With PET-MAD (a learned potential, grain ang: 18, relaxed ang: 12), we obtain for Mo Σ5(310) GB + S_i (site 1) + S_i (site 3) an E_seg per defect of -2.12 eV, an interfacial energy of the grain boundary of -2.69 J/m2 and a GB excess volume of 1.78 Å.
Calculations on the S-doped Ru (11-23) grain boundary (dopant at interstitial position 2, large-volume Ru site vacant) with LDA (Quantum ESPRESSO, on a learned potential's structure) yield an E_seg per defect of -2.99 eV and an interfacial energy of the grain boundary of 0.44 J/m2.
With PET-MAD (a learned potential), we obtain for a Σ5(210) Rh grain boundary with Si at both interstitial site 1 and the tight substitutional site an E_seg per defect of -1.00 eV, an interfacial energy of the grain boundary of -0.618 J/m2 and a GB excess volume of 1.65 Å.
With DFT (r2SCAN), we obtain for a Σ17(410) grain boundary in Rh with N in hole 1 and O in hole 3 and its roomy atom taken out and N for its tight atom an E_seg per defect of -1.30 eV, an interfacial energy of the grain boundary of -0.147 J/m2, a GB excess volume of 1.35 Å and a specific GB resistivity γ of 0.8803 fΩ m².
With PET-MAD (a learned potential), we obtain for a Σ5(310) grain boundary in Cu with S for its tight atom, in a 3-fold cell an E_seg per defect of -0.757 eV and a GB excess volume of 0.502 Å.
With PET-MAD (a learned potential), we obtain for a Σ9(221) grain boundary in Mo, second form, with its roomy atom taken out an E_seg per defect of -2.79 eV, an interfacial energy of the grain boundary of 2.02 J/m2 and a GB excess volume of 0.198 Å.
Calculations on the C-doped Ru (10-14) GB (interstitial site 1) with LDA (Quantum ESPRESSO, on a learned potential's structure) yield an E_seg per defect of -1.66 eV and an interfacial energy of the grain boundary of 1.07 J/m2.
Calculations on a Σ13(510) grain boundary in W with P in hole 1 with DFT (r2SCAN) yield an E_seg per defect of -3.33 eV and a GB excess volume of 0.541 Å.
Calculations on a Ru (10-11) grain boundary with C at interstitial site 1 and O at interstitial site 3 with DFT (r2SCAN) yield an E_seg per defect of -0.869 eV, an interfacial energy of the grain boundary of -1.54 J/m2, a GB excess volume of 1.25 Å and a specific GB resistivity γ of 1.209 fΩ m².
Calculations on a Σ9(114) grain boundary in W with B at interstitial site 1 and C at interstitial site 3 with PET-MAD (a learned potential) yield an E_seg per defect of -2.59 eV, an interfacial energy of the grain boundary of -1.50 J/m2 and a GB excess volume of 0.633 Å.
With PET-MAD (a learned potential), we obtain for the Σ5(310) boundary of copper with both its expanded and its compressed atomic site left vacant an E_seg per defect of -0.97 eV and a GB excess volume of 0.264 Å.
Calculations on a (10-11) grain boundary in Ru with O in hole 2 and O in hole 3 and O for its roomy atom and O for its tight atom, in a 6-fold cell with PET-MAD (a learned potential) yield an E_seg per defect of -0.775 eV, an interfacial energy of the grain boundary of -0.236 J/m2 and a GB excess volume of 0.487 Å.
With DFT (r2SCAN), we obtain for a Σ11(332) Cu grain boundary with P segregated to interstitial site 1 an E_seg per defect of -0.105 eV, an interfacial energy of the grain boundary of 0.732 J/m2, a GB excess volume of 0.602 Å and a specific GB resistivity γ of 0.3859 fΩ m².
Calculations on a Σ11(113) Mo grain boundary with B segregated to interstitial site 1 with r2SCAN (VASP, on a learned potential's structure, coarse mesh) yield an E_seg per defect of -3.54 eV and an interfacial energy of the grain boundary of 0.408 J/m2.
Calculations on the Cu Σ13(320) GB (2× supercell) with co-segregated C (interstitial site 1 and the loose substitutional site) and O (interstitial site 3) with PET-MAD (a learned potential) yield an E_seg per defect of -0.503 eV and a GB excess volume of 0.695 Å.
Calculations on a Σ27(115) grain boundary in Ir with Si at interstitial site 1 with PET-MAD (a learned potential) yield an E_seg per defect of -0.798 eV and a GB excess volume of 0.631 Å.
Calculations on a Σ3 twist (110) grain boundary in Mo with O in hole 1 with DFT (r2SCAN) yield an E_seg per defect of -1.61 eV, an interfacial energy of the grain boundary of -0.521 J/m2, a GB excess volume of 0.312 Å and a specific GB resistivity γ of 1.157 fΩ m².
With r2SCAN (our DFT code, relaxing), we obtain for the Cu Σ5(210) grain boundary co-doped with one C atom in void 2 and one S atom in place of Cu at the roomy site an E_seg per defect of -0.389 eV, an interfacial energy of the grain boundary of 0.131 J/m2, a GB excess volume of 2.03 Å and a specific GB resistivity γ of 0.8332 fΩ m².
Calculations on the Σ13(510) Co GB (variant 2) with V_Co at the loose site plus V_Co at the tight site with PET-MAD (a learned potential) yield an E_seg per defect of -1.10 eV, an interfacial energy of the grain boundary of 2.36 J/m2 and a GB excess volume of 0.491 Å.
With PET-MAD (a learned potential), we obtain for Σ9(114) W with Si_i at GB site 1 an E_seg per defect of -1.51 eV and a GB excess volume of 0.814 Å.
With DFT (r2SCAN), we obtain for a Σ3(112) grain boundary in Cu with C at interstitial site 1 an E_seg per defect of -0.304 eV, an interfacial energy of the grain boundary of 0.367 J/m2 and a GB excess volume of 0.412 Å.
With r2SCAN (our DFT code, on a learned potential's structure, coarse mesh), we obtain for a Σ5(310) grain boundary in W with C in hole 1 an E_seg per defect of -2.77 eV and an interfacial energy of the grain boundary of -0.376 J/m2.
With PET-MAD (a learned potential), we obtain for a Σ11(113) grain boundary in Ir with S for its roomy atom, in a 3-fold cell an E_seg per defect of -0.445 eV and a GB excess volume of 0.551 Å.
With LDA (VASP, on a learned potential's structure), we obtain for the O-doped W Σ7(123) grain boundary (interstitial site 2) an E_seg per defect of -3.01 eV.